First-principles data

Within DFT-PBEsol, a Ni-for-Rh substitution (Ni_Rh) in a sheet of RhS3Sb (1-in-8 replacement) is found to have a work function of 5.11 eV. The (100) face of Ga3MgPt (space group I4mm) (t_film = 3.8 Å) was studied in DFT-r2SCAN, where its mean distance to the nearest neighbour equals 2.483 Å, its distance between the film's outermost nuclei equals 2.433 Å and its shortest distance between two atoms equals 2.439 Å. Within DFT-HSE06, In5NP3Sb (space group Cm) is found to have a theoretical band gap of 0.00 eV. VSbO5 (space group C2/c) was studied in HSE12, where its theoretical widest gap near the Fermi level equals 3.993 eV and its theoretical gap between filled and empty levels equals 3.993 eV.